compound; symmetry; system; theory; result
tetragonal VIr; -; -; r2SCAN+SOC; near-Fermi-level density of states (DOS, window half-width ≈ 0.4 eV) 1.044 states/eV per atom
V3Rh5; Amm2, #38; neutral Rh vacancy (Vac_Rh) (site 3 of 3), cell size N_atoms = 32; r²SCAN; near-Fermi-level density of states (DOS, window half-width ≈ 0.4 eV) 1.013 states/eV per atom
ZrTi3N4; Pmmm; Bi substituting for Ti (site 1 of 2), 1 in 12; vdW-DF2; near-Fermi-level density of states (DOS, window half-width ≈ 0.4 eV) 0.383 states/eV per atom
MnCo2Al; P4/mmm, #123; Cd substituting for Al (Cd_Al), sublattice concentration 1/8; HSE; "near-Fermi-level density of states (DOS, window half-width ≈ 0.4 eV) 0.322 states/eV per atom; spin polarization near the Fermi level -12.11 %; M_tot per cell 48.84 Bohr magnetons; largest single-site spin moment (m_max) 3.616 Bohr magnetons"
HfTi5N4; P-1, #2; neutral N vacancy (V_N) (next to 1 Hf and 5 Ti), cell size N_atoms = 30; r2SCAN+SOC; near-Fermi-level density of states (DOS, window half-width ≈ 0.4 eV) 0.584 states/eV per atom
fluorite-type CoSi2; Fm-3m, #225; In substituting for Co (In_Co), sublattice concentration 1/16; HSE; near-Fermi-level density of states (DOS, window half-width ≈ 0.4 eV) 0.239 states/eV per atom
NbRhNi4; F-43m; Cr substituting for Nb, 1 in 4; r²SCAN; "near-Fermi-level density of states (DOS, window half-width ≈ 0.4 eV) 1.070 states/eV per atom; spin polarization near the Fermi level -24.42 %; M_tot per cell 10.42 Bohr magnetons; largest single-site spin moment (m_max) 3.131 Bohr magnetons"
WNbPt2; C2/m; -; GGA-PBEsol; near-Fermi-level density of states (DOS, window half-width ≈ 0.4 eV) 0.669 states/eV per atom